DFT results

sudovikovite (platinum(IV) selenide); r2SCAN+D4; net spin moment 0.00 μB per atom
Sc2SeS2 [Immm]; r2SCAN+rVV10; net spin moment 0.00 μB per atom
SrYScTe4 [P2/m]; hybrid DFT (HSE06); net spin moment 0.00 μB per atom
Ta8Ir [I4/mmm]; optB86b-vdW; net spin moment 0.00 μB per atom
Sc4PdZn3 [P4/mmm]; DFT (r2SCAN); net spin moment 0.00 μB per atom
DyPd8P2 [C2/m]; DFT (r2SCAN) (remark: 4f moments left out); net spin moment 0.00 μB per atom
CsBaBi2 [C2/m]; DFT (r2SCAN); net spin moment 0.00 μB per atom
In3GaO6 [R-3]; DFT (r2SCAN); net spin moment 0.00 μB per atom
rhombohedral CaC6; DFT (r2SCAN); net spin moment 0.00 μB per atom
TaNb5C4 [C2/m]; DFT (r2SCAN); net spin moment 0.00 μB per atom
BiNb2O6F [Imma]; DFT (r2SCAN); net spin moment 0.00 μB per atom
KSmPdO3 [C2/m]; hybrid DFT (HSE06) (remark: 4f moments left out); net spin moment 0.00 μB per atom
HfTi3C4 [Pm-3m]; DFT (r2SCAN); net spin moment 0.00 μB per atom
V5Cr [Cmmm]; DFT (r2SCAN); net spin moment 0.20 μB per atom
LiCu [Fd-3m]; DFT (r2SCAN); net spin moment 0.00 μB per atom
In5Te [P-1]; r2SCAN+rVV10; net spin moment 0.00 μB per atom
chalcopyrite BeGeAs2; DFT (r2SCAN); net spin moment 0.00 μB per atom
Y2Ni2Hg [Cmmm]; DFT (r2SCAN); net spin moment 0.00 μB per atom
In5SnSb3Te [P1]; r2SCAN+rVV10; net spin moment 0.00 μB per atom
Dy2RhGa3 [Cm]; DFT (r2SCAN) (remark: 4f moments left out); net spin moment 0.00 μB per atom
ThPt2Ge2 [P4/nmm]; DFT (r2SCAN); net spin moment 0.00 μB per atom
Cd2SiTe4 [I-4]; vdW-DF3-opt2; net spin moment 0.00 μB per atom
BaPtIn3 [I4mm]; DFT (r2SCAN); net spin moment 0.00 μB per atom
K2SbO2(PO4) [Pnma]; DFT (r2SCAN); net spin moment 0.00 μB per atom
Re3Fe [P6_3/mmc]; DFT (r2SCAN); net spin moment 0.43 μB per atom
Mn3Fe3Si2B [P-62m]; DFT (r2SCAN); net spin moment 1.67 μB per atom
InGeS [R-3m]; r2SCAN+rVV10; net spin moment 0.00 μB per atom
InGeSe3 [P-31m]; hybrid DFT (HSE06); net spin moment 0.00 μB per atom
SrAgTeF [P4/nmm]; DFT (r2SCAN); net spin moment 0.00 μB per atom
SnGeO4 [P3121]; DFT (r2SCAN); net spin moment 0.00 μB per atom
Ni3Ge2 [Pnma]; DFT (r2SCAN); net spin moment 0.00 μB per atom
Pt7In [Fm-3m]; DFT (r2SCAN); net spin moment 0.00 μB per atom